Computed values

an extra Zn atom in organosilicate low-k glass (SiCOH) with one methyl group bonded to each Si (charge +2, Fermi level at mid-gap, mean over cells' lowest sites) was studied in r2SCAN+rVV10 on r2SCAN geometries (remark: not checked against measurements; the glass is a bond-switching model), where its solution energy (against bulk Zn) equals 3.63 eV and its solution energy (against a free Zn atom) equals 1.94 eV.
Ag on N's site in TiN [Fm-3m] was studied in PBEsol on r2SCAN geometries (remark: not checked against measurements), where its solution energy (against bulk Ag and N2) equals 8.61 eV.
Within r2SCAN+rVV10, one CO2 molecule in hydrogenated amorphous silicon carbide (SiC:H) with 42% H (modelled as Si40C44H60) (at one cell's lowest site, centred 2.87 Å from the nearest atom of the undisturbed glass, closest contact O to H 2.44 Å) (remark: not checked against measurements; the glass is a bond-switching model; for the intact gas, which may also react with the glass) is found to have a solution energy (from the free gas, negative if bound) of -0.44 eV and a zero-point correction to the solution energy of 0.02 eV.
an Ru atom dissolved interstitially in amorphous W$_2$C (relaxed from the largest voids, mean over sites) was studied in RPBE on r2SCAN geometries (remark: not checked against measurements; a learned potential made the glass; the glass settled further at some sites), where its solution energy (against bulk Ru) equals 0.56 eV.
an extra Mg atom in amorphous Al2SiO5 (charge 0, mean over cells' lowest sites) was studied in r2SCAN+rVV10 on r2SCAN geometries (remark: not checked against measurements; a learned potential made the glass), where its solution energy (against bulk Mg) equals -0.35 eV and its solution energy (against a free Mg atom) equals -2.16 eV.
Within rev-vdW-DF2 on r2SCAN+rVV10 geometries, one H2O molecule in hydrogenated amorphous SiCN with 39 atomic percent hydrogen (simulated as Si$_{36}$N$_{22}$C$_{28}$H$_{54}$) (at one cell's lowest site, centred 2.33 Å from the nearest atom of the undisturbed glass, closest contact H to N 1.98 Å) (remark: not checked against measurements; the glass is a bond-switching model; for the intact gas, which may also react with the glass) is found to have a solution energy (from the free gas, negative if bound) of -0.54 eV.
One CH4 molecule in amorphous SiO$_2$ (OH/Si = 1/6, modeled as Si$_{36}$O$_{75}$H$_6$) (at one cell's lowest site, centred 3.34 Å from the nearest atom of the undisturbed glass, closest contact H to H 2.57 Å) was studied in r2SCAN on r2SCAN+rVV10 geometries (remark: not checked against measurements; the glass is a bond-switching model), where its solution energy (from the free gas, negative if bound) equals -0.12 eV.
A Sn atom occupying a Si lattice site (Sn$_{Si}$) in cobalt disilicide (CoSi$_2$) [Fm$\bar{3}$m] (rich limits set by the pure elements or spontaneous vacancies, ignoring other compounds) was studied in RPBE on r2SCAN geometries (remark: not checked against measurements), where its solution energy (Co-rich, Sn from bulk Sn) equals 1.04 eV and its solution energy (Si-rich, Sn from bulk Sn) equals 1.66 eV.
One Ne atom in amorphous sp² network of BN (at one cell's lowest site, centred 3.02 Å from the nearest atom of the undisturbed glass, closest contact Ne to B 3.03 Å) was studied in rev-vdW-DF2 on r2SCAN+rVV10 geometries (remark: not checked against measurements; the glass is a bond-switching model), where its solution energy (from the free gas, negative if bound) equals -0.13 eV.
an additional Rh atom in F-doped silica glass (SiOF) with 7% F (charge -1, Fermi level at mid-gap, mean over cells' lowest sites) was studied in DD-PBE0 on r2SCAN geometries (remark: not checked against measurements; the glass is a bond-switching model), where its solution energy (against a free Rh atom) equals 2.60 eV.
An interstitial Cu atom (Cu$_{i}$) in tungsten hemicarbide (W$_2$C) [P$\bar{3}$1m] was studied in RPBE on r2SCAN geometries (remark: not checked against measurements), where its solution energy (against bulk Cu) equals 3.46 eV.
Within DD-PBE0 on r2SCAN geometries, an extra Al atom in amorphous SiO2 of ordinary density, built by bond switching (charge +3, Fermi level at mid-gap, mean over cells' lowest sites) (remark: not checked against measurements; the glass is a bond-switching model) is found to have a solution energy (against a free Al atom) of -1.20 eV.
An Ag atom occupying a Ti lattice site (Ag$_{Ti}$) in pentatitanium trisilicide (Ti$_5$Si$_3$) [P6$_3$/mcm] (the lowest of the inequivalent sites, rich limits set by the pure elements or spontaneous vacancies, ignoring other compounds) was studied in PBEsol on r2SCAN geometries (remark: not checked against measurements), where its solution energy (Ti-rich, Ag from bulk Ag) equals 1.79 eV and its solution energy (Si-rich, Ag from bulk Ag) equals 0.45 eV.
N at a vacancy trap site in columbium (Nb) [Im$\bar{3}$m] (N next to 6 Nb, including the vacancy's formation, N taken from N2 gas) was studied in PBEsol on rescaled r2SCAN geometries (remark: not checked against measurements), where its solution energy (without zero-point energy) equals -0.16 eV and its solution energy (with zero-point energy from r2SCAN) equals -0.14 eV.
Within r2SCAN on r2SCAN+rVV10 geometries, one Cl2 molecule in hydrogenated amorphous SiCN with 21 atomic percent hydrogen (simulated as Si$_{46}$N$_{32}$C$_{26}$H$_{28}$) (at one cell's lowest site, centred 2.6 Å from the nearest atom of the undisturbed glass, closest contact Cl to H 2.38 Å) (remark: not checked against measurements; the glass is a bond-switching model; for the intact gas, which may also react with the glass) is found to have a solution energy (from the free gas, negative if bound) of -0.17 eV.
A Ru atom occupying a Cu lattice site (Ru$_{Cu}$) in copper dialuminide (CuAl$_2$) [I4/mcm] was studied in r²SCAN (remark: not checked against measurements), where its solution energy (against bulk Ru and bulk Cu) equals -0.89 eV.
A Cu atom occupying a C lattice site (Cu$_{C}$) in tungsten monocarbide (WC) [P$\bar{6}$m2] (rich limits set by the pure elements or spontaneous vacancies, ignoring other compounds) was studied in optB86b-vdW on r2SCAN geometries (remark: not checked against measurements), where its solution energy (W-rich, Cu from bulk Cu) equals 5.84 eV and its solution energy (C-rich, Cu from bulk Cu) equals 6.33 eV.
A Zn atom occupying an Al lattice site (Zn$_{Al}$) in nickel monoaluminide (NiAl) [Pm$\bar{3}$m] (rich limits set by the pure elements or spontaneous vacancies, ignoring other compounds) was studied in optB86b-vdW on r2SCAN geometries (remark: not checked against measurements), where its solution energy (Ni-rich, Zn from bulk Zn) equals -0.53 eV and its solution energy (Al-rich, Zn from bulk Zn) equals 0.54 eV.
Within r2SCAN+rVV10 on r2SCAN geometries, In_i in a-SiOCN:H (11% H) (charge 0, mean over cells' lowest sites) (remark: not checked against measurements; the glass is a bond-switching model) is found to have a solution energy (against bulk In) of 1.42 eV and a solution energy (against a free In atom) of -1.23 eV.
Within PBEsol on r2SCAN geometries, an Al atom occupying a vanadium lattice site (Al$_{V}$) in vanadium(III) nitride (VN) [P$\bar{6}$m2] (rich limits set by the pure elements or spontaneous vacancies, ignoring other compounds) (remark: not checked against measurements; a structure wasn't relaxed in its final electronic state) is found to have a solution energy (V-rich, Al from bulk Al) of 2.50 eV and a solution energy (N-rich, Al from bulk Al) of -0.26 eV.
A Ge atom occupying a Ti lattice site (Ge$_{Ti}$) in titanium trialuminide (TiAl$_3$) [I4/mmm] (rich limits set by the pure elements or spontaneous vacancies, ignoring other compounds) was studied in r²SCAN (remark: not checked against measurements), where its solution energy (Ti-rich, Ge from bulk Ge) equals 3.11 eV and its solution energy (Al-rich, Ge from bulk Ge) equals 1.37 eV.
Within r2SCAN+rVV10 on rescaled r2SCAN geometries, B bound to the Si vacancy in titanium disilicide (TiSi$_2$) [Fddd] (B next to 3 Si and 3 Ti, including the vacancy's formation, B taken from B2H6 with release of H2, removed Si referred to the pure element) (remark: not checked against measurements) is found to have a solution energy (without zero-point energy) of 1.91 eV and a solution energy (with zero-point energy from r2SCAN) of 1.56 eV.
Within DD-PBE0 on r2SCAN geometries, an extra Mg atom in phosphosilicate glass with one P to eight Si (charge +2, Fermi level at mid-gap, mean over cells' lowest sites) (remark: not checked against measurements; the glass is a bond-switching model) is found to have a solution energy (against a free Mg atom) of -3.36 eV.
Within r2SCAN+rVV10 on rescaled r2SCAN geometries, C bound to the Ni vacancy in trinickel aluminide (Ni$_3$Al) [Pm$\bar{3}$m] (C next to 5 Ni, including the vacancy's formation, C taken from CH4 with release of H2, removed Ni referred to the pure element) (remark: not checked against measurements; run without spin, though r2SCAN would give the crystal moments) is found to have a solution energy (without zero-point energy) of 2.43 eV and a solution energy (with zero-point energy from r2SCAN) of 1.89 eV.
an extra Al atom in amorphous TiSi2O6 (charge +3, Fermi level at mid-gap, mean over cells' lowest sites) was studied in r²SCAN (remark: not checked against measurements; a learned potential made the glass), where its solution energy (against bulk Al) equals -3.10 eV and its solution energy (against a free Al atom) equals -6.69 eV.
an Li atom dissolved interstitially in amorphous SrTiO$_3$ (charge +1, Fermi level at mid-gap, mean over cells' lowest sites) was studied in r2SCAN+rVV10 on r2SCAN geometries (remark: not checked against measurements; a learned potential made the glass), where its solution energy (against bulk Li) equals -2.59 eV and its solution energy (against a free Li atom) equals -4.21 eV.
an W atom dissolved interstitially in amorphous W$_2$C (relaxed from the largest voids, mean over sites) was studied in r²SCAN (remark: not checked against measurements; a learned potential made the glass; the glass settled further at some sites), where its solution energy (against bulk W) equals 1.11 eV.
Within optB86b-vdW on r2SCAN geometries, W on Mo's site in MoSi2 [I4/mmm] (rich limits set by the pure elements or spontaneous vacancies, ignoring other compounds) (remark: not checked against measurements; may not be converged with the cell's size) is found to have a solution energy (Mo-rich, W from bulk W) of 0.44 eV and a solution energy (Si-rich, W from bulk W) of -0.93 eV.
Within r2SCAN on r2SCAN+rVV10 geometries, one Ar atom in amorphous SiO2 of ordinary density, built by bond switching (at one cell's lowest site, centred 3.12 Å from the nearest atom of the undisturbed glass, closest contact Ar to O 3.16 Å) (remark: not checked against measurements; the glass is a bond-switching model) is found to have a solution energy (from the free gas, negative if bound) of -0.04 eV.
Within PBEsol on rescaled r2SCAN geometries, C at a vacancy trap site in elemental tantalum (Ta) [Im$\bar{3}$m] (C next to 6 Ta, including the vacancy's formation, C taken from CH4 with release of H2) (remark: not checked against measurements) is found to have a solution energy (without zero-point energy) of 3.11 eV and a solution energy (with zero-point energy from r2SCAN) of 2.58 eV.
Au on Si's site in WSi2 [I4/mmm] was studied in r²SCAN (remark: not checked against measurements; may not be converged with the cell's size), where its solution energy (against bulk Au and bulk Si) equals 2.70 eV.
Within r²SCAN, Ni on Hf's site in HfN [Fm-3m] (remark: not checked against measurements) is found to have a solution energy (against bulk Ni and bulk Hf) of 2.85 eV.